Simulation summary

When the (100) surface of CsKH2F4 in I422 (5.9 Å film) is calculated with PET-MAD-S 1.6 (machine-learned potential) (remark: doubtful: the cells may differ in a second way, such as a distortion that only some of them made, so their differences needn't come from the stated change), the E_surf is 0.14 J/m².